Simulation summary

ScNbIn (space group I4mm, #107)
functional: PET-OMat-S (machine-learned potential)
remark: doubtful: the cell is unstable against strain in DFT
C11: 87.22 GPa
C12: 111.0 GPa
C13: 86.14 GPa
C33: 95.64 GPa
C44: 82.16 GPa